Calculated properties

In2Ga2MgCdO8 (Pm) by GGA-PBEsol => E_form -1.84 eV atom⁻¹
beta-Si₃N₄, silicon-site gallium, 1 out of 12 by PW91 (remark: doubtful: the moment doesn't fit the electron count, so bands are partly filled on this k-mesh) => net spin magnetization integrated over the cell 0.752 Bohr magnetons, largest atomic spin magnetic moment 0.194 Bohr magnetons